Computed values

crystal & symmetry & case & functional & remark & result \\
\hline
(010) Rb16B8O21 surface & P1 & - & DFT (r2SCAN) & - & surface formation energy 0.33 J/m2 \\
Na2BeSiSe4 & C2/c & - & DFT (r2SCAN) & - & average volume per atom 23.2 A^3/atom \\
(010) AgHBrF surface & Cmc21 & - & r2SCAN+rVV10 & - & surface formation energy 0.13 J/m2 \\
titanium tantalum niobium carbide Ti2TaNbC4 & P2/c & - & DFT (r2SCAN) & - & bulk modulus B_0 296 GPa \\
lead hafnium oxide Pb2HfO6 & Pbcn & - & the Wannier-Mott model (on r2SCAN's masses and permittivity) & by the Wannier-Mott model & computed exciton binding energy included in the optical gap 0.09 eV \\
B2 NiGa & Pm-3m & point defect H(i) & DFT (r2SCAN) & - & change in total magnetic moment of the cell on adding one H atom 0.00 μ_B \\
cadmium zinc oxide CdZn2O3 & Cmc21 & (110) surface plane & DFT (r2SCAN) & - & surface formation energy 1.07 J/m2 \\
iron cobalt silicide Fe2Co5Si & Pbam & - & DFT (r2SCAN) & - & average volume per atom 11.0 A^3/atom \\
lead hafnium oxide Pb2Hf3O8 & C2/m & - & DFT (r2SCAN) & - & bulk modulus B_0 70 GPa \\
hafnium vanadium carbide Hf3VC4 & C2/m & - & DFT (r2SCAN) & - & total magnetic moment per atom 0.00 Bohr magnetons per atom \\
double perovskite Ba2CdTeO6 & - & - & DFT (r2SCAN) & - & formation energy per atom -2.17 eV/atom \\
LaBiO3 & R-3m & - & DFT (r2SCAN) & - & ρ 7.11 g cm⁻³; energy relative to competing phases 48 meV atom⁻¹; E_coh 5.44 eV/atom \\